DFT results

Calculations on the Zn-doped Σ13 (510)[001] symmetric tilt grain boundary of bcc Mo (number of solute atoms per unit GB area = 1.32 nm⁻²) with r2SCAN (remark: this method missed its lab check) yield a ΔE_seg of the lowest-energy segregation site vs. the most stable bulk Mo site (negative = favourable) of -0.65 eV.